Calculated properties

YAl2GaN4 [Pm] | PBEsol | bulk modulus B_0 164 GPa
As1 Ga4 In2 P3 Sb2 [C2] | PBEsol | bulk modulus B_0 62 GPa
Hf2GaBi3 [P-4m2], -4.5% biaxial strain in the (001) plane | PBEsol (remark: without LO-TO splitting) | highest Γ-point phonon frequency 218 cm^-1
antimony orthophosphate (SbPO4) [Cmcm] | DD-r2SCANH | calculated bandgap energy 6.28 eV